Computed values

Within DFT (r2SCAN), Na substituting for Sr in Sr3Al3Ge2SbO14 (space group P321) (1 in 6) is found to have a total spin moment ms of the cell of 1 Bohr magnetons and a largest local spin magnetic moment μ_spin of 0.106 Bohr magnetons.
Within DFT (r2SCAN), Pt3Mn (space group No. 194) is found to have a near-Fermi-level density of states (DOS, window half-width ≈ 0.4 eV) of 0.752 states/eV per atom, a spin polarisation of the electronic states near the Fermi level of 6.80 % and a largest local spin magnetic moment μ_spin of 4.061 Bohr magnetons. Measurements on Pt3Mn (Pm-3m) find an ordered moment of 3.72 μB (for Mn, Mn site, incompletely ordered alloy, polarized neutron diffraction).
Within MACE-MPA-0 (machine-learned potential), CaBa2GeTe4 (space group No. 10) is found to have a volume per atom of 36.7 A^3/atom.
Cr_Si in wurtzstannite copper zinc silicon selenide (site fraction 1/4) was studied in PBEsol+DMFT, where its largest long-lived d-shell local moment in the paramagnetic state equals 2.935 Bohr magnetons and its largest equal-time local magnetic moment of any d shell equals 3.259 Bohr magnetons.